Calculated properties

Compound & System & Method & Remark & Effective U for charge state -1 [eV] \\
\hline
O interstitial near the SiO$_2$/4H-SiC(1-100) interface & 0.0 Å from interface 2 inside 4H-SiC, 1 C + 1 Si bonds in charge state +1, 2 Si bonds in charge state -2 & DFT-HSE06 & one site in one model; its rebonding leaves an atom further out short of a bond; the defect moves or rebonds away from this site; its depth differs with its charge; this method missed its lab check & -0.89 \\